DFT results

DFT-HSE06 predicts that missing O atom near the interface of amorphous HfO2 with amorphous InGaZn4O7 (d = 5.5 Å from interface 2 into a-HfO2, local coordination 4 × Hf) (remark: one site in one model; one charge is only metastable; a nearby site is lower; a lower state of another sort isn't counted; not converged with the cell's size; a lower structure may be missing; this method missed its lab check) has an ε(+2/0) − E_VBM, a-InGaZn4O7 of 3.94 eV, a CTL (+2/0) depth below the a-InGaZn4O7 CBM of -1.47 eV, an ε(+2/0) − E_VBM, a-HfO2 of 3.80 eV and a CTL (+2/0) depth below the a-HfO2 CBM of 1.75 eV.
DFT-HSE06 gives missing O atom near the interface of amorphous Al2O3 with amorphous InGaZn4O7 (d = 2.6 Å from interface 2 into a-InGaZn4O7, local coordination 3 × In) (remark: one site in one model; the glass itself may hold the carrier; not converged with the cell's size; a lower structure may be missing; this method missed its lab check) an ε(+2/0) − E_VBM, a-InGaZn4O7 of 2.39 eV, a CTL (+2/0) depth below the a-InGaZn4O7 CBM of 0.08 eV, an ε(+2/0) − E_VBM, a-Al2O3 of 2.56 eV and a CTL (+2/0) depth below the a-Al2O3 CBM of 2.87 eV.